Calculated properties

Crystal  Space group  Theory  net magnetic moment μ [μB/atom]
trigonal Be3TeSe2  No. 144  r²SCAN+rVV10  0.0
monoclinic NaAgAs2Se4  No. 7  r²SCAN  0.0